Simulation summary

BeCdS2Se3TeZn4 (No. 1) was studied in revPBE0 (remark: doubtful: it includes the strain energy of another functional's geometry), where its energy of mixing from Be2Zn4S2TeSe3 and Cd2Zn4S2TeSe3 in the C2 structure equals -8.049 meV/atom.